Simulation summary

Crystal  Symmetry  System  Functional  Remark  Magnetic moment [μB per atom]
CaMnSb2  I4/mmm  -  GGA-PBE  not the ground state  0.87
KNaMnF4  P4/mmm  -  r²SCAN  -  0.00
K2Fe2O3  I213  -  r²SCAN  -  0.00
VSSe  P-6m2  -1% biaxial strain in the (0001) plane  r2SCAN+rVV10  -  0.31
CoCd5O6  P3m1  -  GGA-PBEsol  -  0.26
LaTiAl2O6  P-3m1  -  r²SCAN  -  0.10
IrCo2  P-3m1  +2.4% uniaxial strain parallel to [0001]  GGA-PBE  not the ground state  1.17
Fe3Co4Ni2Si3  P-3m1  under biaxial strain of +2% in the (0001) plane  GGA-PBE  -  1.18
Co3NiCu  R3m  +1.6% uniaxial strain along [0001]  RPBE  -  1.09
Ba3Mn2Se8  R-3m  -  r²SCAN  -  0.31
MoPtSe4  P2/m  -  rVV10  not the ground state  0.07
Ti3VO8  C2/m  under biaxial strain of +1.5% in the (100) plane, other dimensions fixed  PW91+U  -  0.08